crystal, symmetry, system, method, remark, result
PdNiGeSi, Pm, -, GGA-PBEsol, -, smallest first-neighbour distance of germanium 2.383 angstrom; longest Ge–neighbour distance in the first coordination sphere 2.799 angstrom
tricalcium diphosphide (Ca₃P₂), "P3̄m1, No. 164", +1% axial strain in the [112̄0] direction, GLLB-SC, -, calculated bandgap energy 2.0 eV
Tl₂CrO₂F, "P3̄m1, No. 164", -, PBE+U, -, formation energy from the elements -1.7 eV/atom
VNbO4, Pbcn, -, SCAN, doubtful: it includes the strain energy of another functional's geometry, ΔE relative to Pc -6.92 meV atom⁻¹